{"compound": "vanadium pentoxide (001) with a MgPSe3 (0001) overlayer", "method": "r2SCAN+rVV10 with HSE06 band edges", "valence band step from V2O5 to MgPSe3 [eV]": 2.12, "conduction band step from V2O5 to MgPSe3 [eV]": 2.29}
{"compound": "hexagonal NW", "space_group": "P-6m2", "method": "r2SCAN", "D_calc [g/cc]": 16.13, "energy above the lowest-energy combination of other phases [meV per atom]": 326, "E_coh per atom [eV/atom]": 6.53, "D(EF) [per eV per atom]": 0.49, "experiment": "density 15940 kg/m³ (hexagonal)"}
{"compound": "HfRu (111) deposited on Ca2AsI (0001)", "method": "r2SCAN+rVV10 with HSE06 band edges", "remark": "this method failed a lab check: a barrier's change between two metals on one substrate", "n-type Schottky barrier height [eV]": 1.31, "p-type Schottky barrier height [eV]": 0.794}
{"compound": "gallium arsenide (100)/magnesium fluoride (100)", "method": "r2SCAN+rVV10", "work per unit area to separate the interface into two free surfaces [J/m^2]": 0.214, "minimum distance across the interface d_min [Å]": 2.29, "interfacial dipole [eV]": 0.0530}
{"compound": "Mo3Ge on top of silicon (001)", "method": "r2SCAN", "interfacial energy σ [J/m^2]": 1.39}
{"compound": "platinum (100)/copper cadmium germanium selenide (001)", "method": "r2SCAN+rVV10", "minimum distance across the interface d_min [Å]": 2.42, "interfacial dipole [eV]": 1.26}
{"compound": "Pb3Y5 (11-22) surface", "space_group": "P63/mcm", "method": "r2SCAN", "work function [eV]": 3.52}
{"compound": "silver (111) deposited on gadolinium orthogallate (100)", "method": "r2SCAN+rVV10 with HSE06 band edges", "remark": "this method failed a lab check: a barrier's change between two metals on one substrate; 4f levels left out", "n-type Schottky barrier height [eV]": 1.89, "p-type Schottky barrier height [eV]": 3.94}
{"compound": "P4/mmm MnPt(001) on F-43m ZnTe(100)", "method": "r2SCAN+rVV10", "minimum distance across the interface d_min [Å]": 2.54, "interfacial dipole [eV]": -0.582}
{"compound": "strontium oxide (100) with a lithium hydroxide (001) overlayer", "method": "r2SCAN+rVV10 with HSE06 band edges", "valence band step from SrO to LiOH [eV]": -1.88, "conduction band step from SrO to LiOH [eV]": -0.464}
{"compound": "InGaP (In content 56.25%)/gallium arsenide heterojunction (substrate: GaAs(110))", "method": "HSE06 + SOC", "conduction band step from In0.5625Ga0.4375P to GaAs [eV]": -0.121, "valence band step from GaAs to In0.5625Ga0.4375P [eV]": -0.425, "calculated Eg(In0.5625Ga0.4375P) [eV]": 1.85, "calculated Eg(GaAs) [eV]": 1.30}
{"compound": "I-42d AgInSe2(110) on Pnma LaYO3(001), fit 2", "method": "r2SCAN+rVV10 with HSE06 band edges", "valence band step from LaYO3 to AgInSe2 [eV]": 1.21, "conduction band step from LaYO3 to AgInSe2 [eV]": -4.27}